First-principles data

trigonally bonded (sp²) a-BN, one N2 molecule | r²SCAN on r²SCAN+rVV10 geometries (remark: not checked against measurements; the glass is a bond-switching model; for the intact gas, which may also react with the glass; may be too low, as a cell with no path isn't counted) | median permeation barrier over 3 cells (highest point on the lowest-barrier path through the glass, relative to the free gas) 1.91 eV | median diffusion barrier over 3 cells (highest point on the lowest-barrier path through the glass, relative to the lowest-energy site) 1.54 eV
hydrogenated amorphous silicon carbide (a-SiC:H, 42 at.% H, Si40C44H60 cell), one Xe atom, at one cell's bottleneck, centred 1.59 Å from the nearest atom of the undisturbed glass, closest contact Xe to H 2.15 Å | r²SCAN on r²SCAN+rVV10 geometries (remark: not checked against measurements; the glass is a bond-switching model) | gas permeation barrier, taken as the maximum insertion energy along the easiest path through the glass with respect to the free gas 3.36 eV | migration barrier from the lowest-energy site to the highest saddle point on the most favorable path through the glass 2.36 eV
SiO2 with an amorphous structure, one H2 molecule, at one cell's bottleneck, in a ring of 7 Si and 7 O atoms, centred 2.05 Å from the nearest atom of the undisturbed glass, closest contact H to O 2.40 Å | PBE0-D3(BJ) on r²SCAN+rVV10 geometries (remark: not checked against measurements; a learned potential made the glass) | gas permeation barrier, taken as the maximum insertion energy along the easiest path through the glass with respect to the free gas 0.26 eV | migration barrier from the lowest-energy site to the highest saddle point on the most favorable path through the glass 0.41 eV
porous OSG low-k dielectric (SiCOH) with Si:CH3 = 3:2 (represented by Si27C18O45H54), one Kr atom, at one cell's bottleneck, centred 2.64 Å from the nearest atom of the undisturbed glass, closest contact Kr to H 2.87 Å | PBE0-D3(BJ) on r²SCAN+rVV10 geometries (remark: not checked against measurements; the glass is a bond-switching model; a lower path may be missing; the top is approximate, as no saddle converged) | gas permeation barrier, taken as the maximum insertion energy along the easiest path through the glass with respect to the free gas -0.16 eV | migration barrier from the lowest-energy site to the highest saddle point on the most favorable path through the glass 0.07 eV
HfSiO4 with an amorphous structure, one H2 molecule, at one cell's bottleneck, in a ring of 3 Hf, 4 Si and 7 O atoms, centred 1.95 Å from the nearest atom of the undisturbed glass, closest contact H to O 2.09 Å | rev-vdW-DF2 on r²SCAN+rVV10 geometries (remark: not checked against measurements; a learned potential made the glass) | gas permeation barrier, taken as the maximum insertion energy along the easiest path through the glass with respect to the free gas 0.84 eV | migration barrier from the lowest-energy site to the highest saddle point on the most favorable path through the glass 1.04 eV
a-C:H (36 at.% H, C96H54), one HCl molecule, at one cell's bottleneck, in a ring of 17 C atoms, centred 1.51 Å from the nearest atom of the undisturbed glass, closest contact H to C 1.92 Å | rev-vdW-DF2 on r²SCAN+rVV10 geometries (remark: not checked against measurements; the glass is a bond-switching model; for the intact gas, which may also react with the glass) | gas permeation barrier, taken as the maximum insertion energy along the easiest path through the glass with respect to the free gas 2.46 eV | migration barrier from the lowest-energy site to the highest saddle point on the most favorable path through the glass 2.70 eV
hydrogenated amorphous silicon carbonitride (a-SiCN:H, 21 at.% H, Si46N32C26H28 cell), one Ne atom | r²SCAN+rVV10 (remark: not checked against measurements; the glass is a bond-switching model; in some cells the top is approximate, as no saddle converged) | median permeation barrier over 5 cells (highest point on the lowest-barrier path through the glass, relative to the free gas) 1.00 eV | E_top − E_gas for permeation, ZPE included (highest point of the easiest path through the glass above the free-gas level, 5-cell median) 1.03 eV
TiSi2O6 with an amorphous structure, one H2 molecule, at one cell's bottleneck, in a ring of 3 Ti, 4 Si and 7 O atoms, centred 2.22 Å from the nearest atom of the undisturbed glass, closest contact H to O 2.05 Å | r²SCAN on r²SCAN+rVV10 geometries (remark: not checked against measurements; a learned potential made the glass) | gas permeation barrier, taken as the maximum insertion energy along the easiest path through the glass with respect to the free gas 0.44 eV | migration barrier from the lowest-energy site to the highest saddle point on the most favorable path through the glass 0.53 eV
Si32P4O74 supercell representing PSG with Si/P = 8, one N2 molecule, at one cell's bottleneck, in a ring of 6 Si, 1 P and 7 O atoms, centred 1.99 Å from the nearest atom of the undisturbed glass, closest contact N to O 2.55 Å | r²SCAN+rVV10 (remark: not checked against measurements; the glass is a bond-switching model) | gas permeation barrier, taken as the maximum insertion energy along the easiest path through the glass with respect to the free gas 1.16 eV | migration barrier from the lowest-energy site to the highest saddle point on the most favorable path through the glass 1.43 eV | zero-point vibrational energy correction to the permeation barrier height 0.05 eV
non-crystalline SiO2 with 1 mol of OH per 6 mol of Si (simulation cell Si36O75H6), one N2 molecule, at one cell's bottleneck, in a ring of 7 Si and 7 O atoms, centred 2.06 Å from the nearest atom of the undisturbed glass, closest contact N to H 2.26 Å | rev-vdW-DF2 on r²SCAN+rVV10 geometries (remark: not checked against measurements; the glass is a bond-switching model) | gas permeation barrier, taken as the maximum insertion energy along the easiest path through the glass with respect to the free gas 1.54 eV | migration barrier from the lowest-energy site to the highest saddle point on the most favorable path through the glass 1.82 eV
SiOCN (amorphous, 11 at% H, model formula Si40O40N18C10H14), one H2 molecule | PBE0-D3(BJ) on r²SCAN+rVV10 geometries (remark: not checked against measurements; the glass is a bond-switching model; in some cells the top is approximate, as no saddle converged, or one of the path's saddles is unconfirmed, so the barrier may be too low) | median permeation barrier over 5 cells (highest point on the lowest-barrier path through the glass, relative to the free gas) 0.14 eV | median diffusion barrier over 5 cells (highest point on the lowest-barrier path through the glass, relative to the lowest-energy site) 0.31 eV
amorphous SiOC (9 at.% C, no H, modeled as Si42C10O64), one Cl2 molecule, at one cell's bottleneck, in a ring of 10 Si, 1 C and 9 O atoms, centred 2.39 Å from the nearest atom of the undisturbed glass, closest contact Cl to O 2.62 Å | PBE0-D3(BJ) on r²SCAN+rVV10 geometries (remark: not checked against measurements; the glass is a bond-switching model; for the intact gas, which may also react with the glass) | gas permeation barrier, taken as the maximum insertion energy along the easiest path through the glass with respect to the free gas 0.88 eV | migration barrier from the lowest-energy site to the highest saddle point on the most favorable path through the glass 1.52 eV